DFT results

AgMgPO₄ (space group #2) by r2SCAN shifted to the HSE06 gap => n(0) 1.75, high-frequency dielectric constant ε∞ 3.07, n at 589 nm 1.77, Δn (long-wavelength limit) 0.033, birefringence at 589 nm 0.037, Abbe number 50